Q: What does DFT-PBEsol give for Sr2CoTaO6 (space group Fm-3m)?
A: The mean width of the phonons, as a share of their frequency, in PBEsol at 300 K is 2.8 %, the lattice thermal conductivity in its worst direction at 300 K by the Boltzmann equation in PBEsol is 5.55 W/(m K), the ratio of the best direction's lattice thermal conductivity to the worst's at 300 K by the Boltzmann equation in PBEsol is 1.00, the lattice thermal conductivity in its best direction at 300 K by the Boltzmann equation in PBEsol is 5.55 W/(m K), the free path beyond which half of the heat is carried at 300 K by the Boltzmann equation in PBEsol is 3.8 nm and the mean lattice thermal conductivity with one isotope of each element at 300 K by the Boltzmann equation in PBEsol is 5.55 W/(m K).